[HISS] elemental silicon-I, Ge_Si–Si_i, total magnetic moment 1 μB for q = +1 and 0 μB for q = 0, metastable configuration at q = +1 (remark: it has rearranged away from the named sites; one charge is never the lowest (negative U); such values missed their lab check): vertical emission energy for radiative capture of an electron by the defect in charge state +1 = 0.57 eV, vertical electron photoionization energy of the defect in charge state 0 = 1.18 eV, vertical luminescence energy for valence-band hole capture, initial defect charge 0 = 0.24 eV, vertical absorption energy for exciting a valence band electron to the defect at charge +1 = 0.85 eV
[HISS] bixbyite In2O3 (Ia-3), Mn on In's site, on the In site with 6 O neighbours at a mean 2.18 Å, net spin 3 μB at charge +1 and 4 μB at charge 0, in a metastable form at charge 0 (remark: the host also self-traps holes; such values missed their lab check): vertical luminescence energy for valence-band hole capture, initial defect charge 0 = 0.63 eV, vertical absorption energy for exciting a valence band electron to the defect at charge +1 = 3.46 eV
[HSE] wurtzite GaN (P63mc), Cd on Ga's site next to Mg on Ga's site, net spin 1 μB at charge -1 and 0 μB at charge -2 (remark: the pair isn't bound at some charges; such energies were too low in their lab check): vertical emission energy for radiative capture of an electron by the defect in charge state -1 = 1.56 eV, vertical electron photoionization energy of the defect in charge state -2 = 2.50 eV, vertical luminescence energy for valence-band hole capture, initial defect charge -2 = 0.71 eV, vertical absorption energy for exciting a valence band electron to the defect at charge -1 = 1.65 eV
[HISS] β-Ga2O3 (C2/m), Mo on Ga's site, on the Ga site with 6 O neighbours at a mean 2.00 Å, net spin 2 μB at charge +1 and 3 μB at charge 0 (remark: the host also self-traps holes; such values missed their lab check): vertical luminescence energy for valence-band hole capture, initial defect charge 0 = 2.51 eV, vertical absorption energy for exciting a valence band electron to the defect at charge +1 = 4.67 eV
[HISS] cubic diamond (carbon), Na_C defect, total magnetic moment 2 μB for q = +1 and 3 μB for q = 0, metastable configuration at q = +1 (remark: may be a broken-symmetry spin state; such values missed their lab check): vertical emission energy for radiative capture of an electron by the defect in charge state +1 = 3.95 eV, vertical electron photoionization energy of the defect in charge state 0 = 4.08 eV, vertical luminescence energy for valence-band hole capture, initial defect charge 0 = 1.94 eV, vertical absorption energy for exciting a valence band electron to the defect at charge +1 = 2.06 eV
[HISS] zinc-blende InP (F-43m), In on P's site, net spin 0 μB at charge +4 and 1 μB at charge +3 (remark: one charge is never the lowest (negative U); such values missed their lab check): vertical emission energy for radiative capture of an electron by the defect in charge state +4 = 0.71 eV, vertical absorption energy for exciting a valence band electron to the defect at charge +4 = 1.02 eV
[DD-r2SCAN] rutile tin(IV) oxide, C_O defect, total magnetic moment 1 μB for q = +5 and 0 μB for q = +4, metastable configuration at q = +4 (remark: it has rearranged away from the named sites; one charge is never the lowest (negative U); the same atoms are lower as another defect; an unsure charge correction; such values missed their lab check): vertical emission energy for radiative capture of an electron by the defect in charge state +5 = 1.28 eV, vertical electron photoionization energy of the defect in charge state +4 = 3.14 eV, vertical luminescence energy for valence-band hole capture, initial defect charge +4 = 0.85 eV, vertical absorption energy for exciting a valence band electron to the defect at charge +5 = 2.71 eV
[DD-r2SCAN] monoclinic hafnium(IV) oxide, V_O–H_i, 3-fold Hf-coordinated O site, mean distance 2.08 Å, total magnetic moment 0 μB for q = +3 and 1 μB for q = +2 (remark: one charge is never the lowest (negative U); the pair isn't bound at some charges; the host also self-traps holes; such values missed their lab check): vertical luminescence energy for valence-band hole capture, initial defect charge +2 = 2.64 eV, vertical absorption energy for exciting a valence band electron to the defect at charge +3 = 5.25 eV
[HSE] beta-trisilicon tetranitride, B_Si–Si_N, 3-fold Si-coordinated N site, mean distance 1.73 Å, total magnetic moment 0 μB for q = 0 and 1 μB for q = -1 (remark: the same atoms are lower as another defect; one charge is never the lowest (negative U); such energies were too low in their lab check): vertical emission energy for radiative capture of an electron by the defect in charge state 0 = 0.06 eV, vertical electron photoionization energy of the defect in charge state -1 = 2.61 eV, vertical luminescence energy for valence-band hole capture, initial defect charge -1 = 3.15 eV, vertical absorption energy for exciting a valence band electron to the defect at charge 0 = 5.70 eV
[HISS] zincite (zinc monoxide), Ag_Zn–V_Zn, M_tot = 0 μ_B at q = -1, M_tot = 1 μ_B at q = -2 (remark: a lower electronic state was found; such values missed their lab check): vertical emission energy for radiative capture of an electron by the defect in charge state -1 = 1.29 eV, vertical electron photoionization energy of the defect in charge state -2 = 2.83 eV, vertical luminescence energy for valence-band hole capture, initial defect charge -2 = 0.63 eV, vertical absorption energy for exciting a valence band electron to the defect at charge -1 = 2.17 eV
[HSE] 4H-SiC (P63mc), Fe on Si's site, on the hexagonal site of Si, net spin 3 μB at charge +1 and 4 μB at charge 0 (remark: the spin is unsure; such energies were too low in their lab check): vertical emission energy for radiative capture of an electron by the defect in charge state +1 = 2.37 eV, vertical electron photoionization energy of the defect in charge state 0 = 2.95 eV, vertical luminescence energy for valence-band hole capture, initial defect charge 0 = 0.19 eV, vertical absorption energy for exciting a valence band electron to the defect at charge +1 = 0.77 eV
[r²SCAN] cubic Y2O3 (Ia-3), interstitial H, net spin 0 μB at charge +1 and 1 μB at charge 0 (remark: one charge is never the lowest (negative U); the host also self-traps holes; such energies were too low in their lab check): vertical luminescence energy for valence-band hole capture, initial defect charge 0 = 3.01 eV
[HSE] A-type lanthanum sesquioxide, Ni_La defect, total magnetic moment 2 μB for q = -1 and 1 μB for q = -2, metastable configuration at q = -2 (remark: it has rearranged away from the named sites; the host also self-traps holes; such energies were too low in their lab check): vertical luminescence energy for valence-band hole capture, initial defect charge -2 = 2.17 eV, vertical absorption energy for exciting a valence band electron to the defect at charge -1 = 5.18 eV
[HSE] monoclinic ZrO2 (P21/c), Ag on Zr's site, net spin 0 μB at charge -1 and 1 μB at charge -2 (remark: such energies were too low in their lab check): vertical emission energy for radiative capture of an electron by the defect in charge state -1 = 2.01 eV, vertical electron photoionization energy of the defect in charge state -2 = 4.38 eV
[HISS] α-Al2O3 (R-3c), Y on Al's site next to a vacancy of O, net spin 0 μB at charge +2 and 1 μB at charge +1, in a metastable form at charge +2 (remark: such values missed their lab check): vertical emission energy for radiative capture of an electron by the defect in charge state +2 = 4.04 eV, vertical electron photoionization energy of the defect in charge state +1 = 6.98 eV, vertical luminescence energy for valence-band hole capture, initial defect charge +1 = 2.47 eV, vertical absorption energy for exciting a valence band electron to the defect at charge +2 = 5.41 eV